First-principles data

We ran ωB97X-D3(BJ) on gaseous RhCp(NCMe) (name: (acetonitrile)(cyclopentadienyl)rhodium) and found that its Hirshfeld charge q(Rh) is 0.29 e, its charge on the Cp moiety from Hirshfeld population analysis is -0.05 e and its net Hirshfeld charge on the acetonitrile (MeCN) ligand is -0.24 e.